Simulation summary

We ran PBE0-D3(BJ)/SMD//B3LYP-D4 with no outer waters on the aqueous conversion of [In(NH2OH)3(H2O)3]³⁺ (octahedral, singlet, ligand bound by 3 O on N, protonated at amine N ×3) to [In(NH2OH)3(H2O)4]³⁺ (pentagonal bipyramidal, singlet, ligand bound by 3 O on N, protonated at amine N ×3) (balanced by liquid water; ligand, in any protonation state: hydroxylamine) (remark: not checked against measurements) and found that its ΔG°(25 °C) is 20.0 kJ/mol.
When the aqueous conversion of [Sn(C2H3N3)(OH)(H2O)2]⁺ (distorted seesaw, singlet, ligand bound by 1 ring N, protonated at ring N) to [Sn(C2H3N3)(OH)(H2O)]⁺ (trigonal pyramidal, singlet, ligand bound by 1 ring N, protonated at ring N) (balanced by liquid water; ligand, in any protonation state: 1,2,4-triazole) is calculated with PBE0-D3(BJ)/SMD//B3LYP-D4 with no outer waters (remark: not checked against measurements), the ΔG°(25 °C) is -6.1 kJ/mol.
We ran LC-ωPBE-D3(BJ)/SMD//B3LYP-D4 with no outer waters on the aqueous conversion of [MoO3(C2O4)]²⁻ (distorted trigonal bipyramidal, singlet, ligand bound by 2 carboxyl O) to [MoO2(C2O4)(OH)2]²⁻ (octahedral, singlet, ligand bound by 2 carboxyl O) (balanced by liquid water; ligand, in any protonation state: oxalate) (remark: not checked against measurements) and found that its ΔG°(25 °C) is 15.5 kJ/mol.
We ran ωB97M-V/SMD//B3LYP-D4 with 12 explicit outer waters and a learned potential's vibrations on the aqueous conversion of [Zn(C3H5NO2S)(H2O)2] (trigonal bipyramidal, singlet, ligand bound by 1 amine N, 1 carboxyl O and 1 thiol S) to [Zn(C3H5NO2S)(H2O)3] (trigonal bipyramidal, singlet, ligand bound by 1 amine N and 1 thiol S) (balanced by liquid water; ligand, in any protonation state: L-cysteinate) (remark: not checked against measurements; unsure by about 10 kJ/mol) and found that its ΔG°(25 °C) is 7.0 kJ/mol.
We ran ωB97M-V/SMD//B3LYP-D4 with no outer waters on the aqueous conversion of [Cu(C2H7NO)(H2O)4]²⁺ (octahedral, doublet, ligand bound by 1 alcohol OH and 1 amine N, protonated at coordinated alcohol O) to [Cu(C2H7NO)(H2O)3]²⁺ (square pyramidal, doublet, ligand bound by 1 alcohol OH and 1 amine N, protonated at coordinated alcohol O) (balanced by liquid water; ligand, in any protonation state: ethanolamine) (remark: not checked against measurements) and found that its ΔG°(25 °C) is 4.1 kJ/mol.
We ran r2SCAN-D4/SMD//B3LYP-D4 with no outer waters on the aqueous conversion of [Hf(C2O4)(OH)3(H2O)]⁻ (distorted octahedral, singlet, ligand bound by 2 carboxyl O) to [Hf(C2O4)(OH)3(H2O)2]⁻ (pentagonal bipyramidal, singlet, ligand bound by 2 carboxyl O) (balanced by liquid water; ligand, in any protonation state: oxalate) (remark: not checked against measurements) and found that its ΔG°(25 °C) is 21.4 kJ/mol.
We ran ωB97M-V/SMD//B3LYP-D4 with 12 explicit outer waters and a learned potential's vibrations on the aqueous conversion of [Bi(HO2)2(H2O2)(OH)(H2O)] (square pyramidal, singlet, ligand bound by 2 O and 1 OH, protonated at O ×3 and coordinated O) to [Bi(HO2)2(H2O2)(OH)(H2O)2] (octahedral, singlet, ligand bound by 2 O and 1 OH, protonated at O ×3 and coordinated O) (balanced by liquid water; ligand, in any protonation state: peroxide) (remark: not checked against measurements; unsure by about 10 kJ/mol) and found that its ΔG°(25 °C) is 9.0 kJ/mol.
We ran PBE0-D3(BJ)/SMD//B3LYP-D4 with no outer waters on the aqueous conversion of [FeCl2(OH)(H2O)]⁻ (distorted tetrahedral, quintet) to [FeCl2(OH)(H2O)2]⁻ (trigonal bipyramidal, quintet) (water gained or lost referenced to the liquid) (remark: not checked against measurements) and found that its ΔG°(25 °C) is 6.1 kJ/mol.
We ran r2SCAN-D4/SMD//B3LYP-D4 with no outer waters on the aqueous conversion of [In(OH)(H2O)5]²⁺ (octahedral, singlet) to [In(OH)(H2O)6]²⁺ (pentagonal bipyramidal, singlet) (water gained or lost referenced to the liquid) (remark: not checked against measurements) and found that its ΔG°(25 °C) is 12.9 kJ/mol.
We ran ωB97M-V/SMD//B3LYP-D4 with no outer waters on the aqueous conversion of [Bi(C6H4O2)(H2O)3]⁺ (roughly square pyramidal, singlet, ligand bound by 2 phenolic O) to [Bi(C6H4O2)(H2O)4]⁺ (octahedral, singlet, ligand bound by 2 phenolic O) (balanced by liquid water; ligand, in any protonation state: catecholate) (remark: not checked against measurements) and found that its ΔG°(25 °C) is 6.2 kJ/mol.
We ran PBE0-D3(BJ)/SMD//B3LYP-D4 with no outer waters on the aqueous conversion of [Cu(CH3O3S)(H2O)5]⁺ (octahedral, doublet, ligand bound by 1 sulfuryl O) to [Cu(CH3O3S)(H2O)4]⁺ (square pyramidal, doublet, ligand bound by 1 sulfuryl O) (balanced by liquid water; ligand, in any protonation state: methanesulfonate) (remark: not checked against measurements) and found that its ΔG°(25 °C) is 0.1 kJ/mol.
We ran ωB97M-V/SMD//B3LYP-D4 with no outer waters on the aqueous conversion of [Ru(C3H10N2)(H2O)4]³⁺ (octahedral, doublet, ligand bound by 2 amine N) to [Ru(C3H11N2)(OH)(H2O)4]³⁺ (octahedral, doublet, ligand bound by 1 amine N, protonated at amine N) (balanced by liquid water; ligand, in any protonation state: 1,3-diaminopropane) (remark: not checked against measurements) and found that its ΔG°(25 °C) is 33.1 kJ/mol.
When the aqueous conversion of C3H4O4 (singlet, protonated at carboxyl O ×2) to C3H4O4 (singlet, closed by a hydrogen bond from an acidic OH to another of its oxygens, protonated at carboxyl O ×2) (ligand, in any protonation state: malonate) is calculated with r2SCAN-D4/SMD//B3LYP-D4 with no outer waters (remark: not checked against measurements), the ΔG°(25 °C) is -8.0 kJ/mol.
When the aqueous conversion of [Fe(C3H4N2)(OH)(H2O)4]⁺ (octahedral, quintet, ligand bound by 1 ring N, protonated at ring N) to [Fe(C3H4N2)(OH)(H2O)2]⁺ (tetrahedral, quintet, ligand bound by 1 ring N, protonated at ring N) (balanced by liquid water; ligand, in any protonation state: pyrazole) is calculated with r2SCAN-D4/SMD//B3LYP-D4 with no outer waters (remark: not checked against measurements), the ΔG°(25 °C) is 16.9 kJ/mol.
When the aqueous conversion of [MoO3(C2H4NO2)(H2O)]⁻ (distorted octahedral, singlet, ligand bound by 1 amine N and 1 carboxyl O) to [MoO3(C2H4NO2)]⁻ (trigonal bipyramidal, singlet, ligand bound by 1 amine N and 1 carboxyl O) (balanced by liquid water; ligand, in any protonation state: glycinate) is calculated with ωB97M-V/SMD//B3LYP-D4 with no outer waters (remark: not checked against measurements), the ΔG°(25 °C) is -6.3 kJ/mol.
We ran LC-ωPBE-D3(BJ)/SMD//B3LYP-D4 with no outer waters on the aqueous conversion of [Co(C2H3N4)(H2O)5]⁺ (octahedral, quartet, ligand bound by 1 ring N) to [Co(C2H4N4)(OH)(H2O)3]⁺ (square pyramidal, quartet, ligand bound by 1 ring N, protonated at ring N) (balanced by liquid water; ligand, in any protonation state: 3-amino-1,2,4-triazole) (remark: not checked against measurements) and found that its ΔG°(25 °C) is -0.3 kJ/mol.